formula  case  method  remark  result
amorphous form of Ga2O3  Ga atom (bonded to 5 O; 2.28 Å from the defect) at interstitial H (charge -1; as H on metal; nearest metals Ga at 1.6 Å, Ga at 2.3 Å, Ga at 2.6 Å, Ga at 2.7 Å and Ga at 3.1 Å)  HSE06 on r2SCAN geometries  such values missed their lab check; a learned potential made the glass; usually not the lowest form at this charge; includes a lasting rearrangement of the glass  quadrupole interaction constant C_Q of the ⁷¹Ga nucleus -16.6 MHz
amorphous InGaZnO_x (In/Ga/Zn molar ratio 1/3/2)  Ga atom (bonded to 5 O at 1.83 to 2.06 Å), pristine, quenched model 5  r2SCAN with semicore states  such values missed their lab check; a learned potential made the glass; the sign means little, as η is near 1  quadrupole interaction constant C_Q of the ⁷¹Ga nucleus -9.6 MHz
amorphous In-Ga oxide (In:Ga = 1:5)  Ga atom (bonded to 4 O at 1.80 to 1.87 Å), defect-free, quenched sample 2  r²SCAN  such values missed their lab check; a learned potential made the glass  quadrupole interaction constant C_Q of the ⁷¹Ga nucleus 17.8 MHz; quadrupolar asymmetry parameter ηQ 0.73
a-InGaZnO4 obtained at a quenching rate of 270 K ps⁻¹  Ga atom (bonded to 5 O; 2.47 Å from the defect) at interstitial H (charge -1; as a hydroxyl; nearest metals Ga at 2.5 Å, Ga at 2.6 Å, Zn at 2.6 Å, Ga at 2.8 Å and Zn at 2.9 Å)  HSE06 on r2SCAN geometries  such values missed their lab check; a learned potential made the glass; it may ionize in a larger cell; metals trap two of the electrons, and in HSE06 such forms are almost never as stable as charge +1  quadrupole interaction constant C_Q of the ⁷¹Ga nucleus -16.1 MHz
amorphous InGaZnO_x (In/Ga/Zn molar ratio 1/1/2)  Ga atom (bonded to 4 O at 1.83 to 1.95 Å), pristine, quenched model 3  r²SCAN  such values missed their lab check; a learned potential made the glass  quadrupole interaction constant C_Q of the ⁷¹Ga nucleus -26.9 MHz; quadrupolar asymmetry parameter ηQ 0.67
amorphous InGaZnO_x (In/Ga/Zn molar ratio 2/2/1)  Ga atom (bonded to 4 O at 1.83 to 1.91 Å), pristine, quenched model 1  HSE06 on r2SCAN geometries  such values missed their lab check; a learned potential made the glass  quadrupole interaction constant C_Q of the ⁷¹Ga nucleus 16.2 MHz
indium gallium oxide (amorphous, 3 In per 1 Ga)  Ga atom (neighbours O at 1.87, 1.91, 1.95, 1.95 and 2.04 Å; nearest metal In at 2.99 Å; 2.52 Å from the defect) at interstitial H (charge +1; as a hydroxyl; nearest metals Ga at 2.4 Å, In at 2.5 Å, Ga at 2.5 Å, In at 2.6 Å and In at 3.3 Å)  r²SCAN  such values missed their lab check; a learned potential made the glass  quadrupole interaction constant C_Q of the ⁷¹Ga nucleus 12.9 MHz; quadrupolar asymmetry parameter ηQ 0.42
amorphous In-Ga-Zn oxide (In:Ga:Zn = 2:1:1)  Ga atom (bonded to 5 O at 1.85 to 1.97 Å), defect-free, quenched sample 1  HSE06 on r2SCAN geometries  such values missed their lab check; a learned potential made the glass  quadrupole interaction constant C_Q of the ⁷¹Ga nucleus 7.5 MHz